{"formula": "PbLaSbO6", "sg": "P312", "case": "-1% (11-20) biaxial strain", "xc": "PET-MAD-S 1.6 (machine-learned potential)", "ΔE vs. the undeformed cell [meV atom⁻¹]": 1.494, "mean in-plane stress σ∥ (positive = tensile) [GPa]": -1.625}
{"formula": "SnSr6GeO2", "sg": "Fm-3m", "xc": "DFT-r2SCAN", "remark": "doubtful: the cell and its end members may not have kept one structure", "mixing energy relative to Sr3SnO and Sr3GeO in the Pm-3m structure [meV atom⁻¹]": 3.772}